Computed values

interstitial C at an asymmetric Σ33 GB in bcc Mo, 33.6° ($\bar{2}$ $\bar{1}$3 5)/($\bar{3}$ $\bar{3}$ 2), site ranked 16 of 76 from the most stable by a learned potential, 0.72 solute atoms per nm²; DFT-PBEsol (remark: not checked against measurements); energy of segregation from the most favorable bulk Mo site (negative for exothermic segregation) -1.82 eV